At the r²SCAN+rVV10 level, Mn₃SiSe₅ (space group P2₁, no. 4) shows a crystallographic density Dx of 4.82 g/cc, a decomposition energy ΔEd (compound minus competing phases) of 33 meV/atom and an atomization energy per atom of 3.95 eV per atom. According to DFT-HSE06, Tl₂Ti₂O₇ (space group Fd3̄m, no. 227) has a ΔEf of -1.92 eV per atom.